Computed values

At the HSE06@PBE level, a sheet of AlBAs2 shows an ionization potential of 5.43 eV.
According to LDA, NaZn2Mg2 in I4/mmm, #139 (remark: without LO-TO splitting) has a maximum zone-center phonon frequency (no LO-TO splitting) of 236 1/cm.
At the PBEsol level, CoCu in Cmmm, #65 (under 20 GPa pressure) shows a cell parameter a of 2.557 Å, a unit cell dimension b of 3.912 Å, a c of 4.028 Å, a volumetric mass density of 10.09 g cm⁻³, an avg. NN distance rNN of 2.337 Å and a d_min(Cu–first shell) of 2.337 Å.
At the PBE level, L10 TiAl (under 3 GPa pressure) shows a V/N of 15.8 Å^3/atom.